compound & symmetry & method & onset of direct absorption at 1 per μm [eV] & calculated onset above band gap [eV] & onset of direct absorption at 10 per μm [eV] & direct absorption at 589 nm [per μm] & efficiency of an ideal solar cell 0.5 μm thick by direct absorption [%] \\
\hline
KHC4O4F2 & Pbcm, orthorhombic & r2SCAN+rVV10 shifted to the HSE06 gap & 4.71 & 0.33 & 4.81 & 0.00 & 0.0 \\
Ag3MnF6 & P2_1/c, monoclinic & r2SCAN+U shifted to the HSE06 gap & 2.95 & 0.18 & 3.65 & 0.00 & 5.1 \\
CaMnTi8(PO4)12 & R-3, rhombohedral & r2SCAN+U shifted to the HSE06 gap & 4.26 & 0.11 & 4.55 & 0.00 & 0.0 \\
FrY2F7 & Cmmm, orthorhombic & r2SCAN shifted to the HSE06 gap & 8.79 & 0.30 & 10.14 & 0.00 & 0.0 \\
LiGdS2 & R-3m, rhombohedral & r2SCAN shifted to the HSE06 gap & 3.43 & 0.60 & 3.75 & 0.00 & 2.3 \\
CeSI & Pbca, orthorhombic & r2SCAN+rVV10 shifted to the HSE06 gap & 2.80 & 0.02 & 4.46 & 0.00 & 6.1 \\
C32H26CoF6N4O6 & P-1, triclinic & r2SCAN+rVV10 shifted to the HSE06 gap & 3.41 & 0.31 & 4.92 & 0.00 & 2.0 \\
RbPb2CeCl8 & P2/m, monoclinic & r2SCAN+U shifted to the HSE06 gap & 5.52 & 1.40 & 6.42 & 0.00 & 0.0 \\